- ScAlIr2 [P4/mmm]: TPSS (remark: doubtful: it includes the strain energy of another functional's geometry) enthalpy of mixing ΔH_mix from the Pm-3m end members ScIr and AlIr 3.084 meV/atom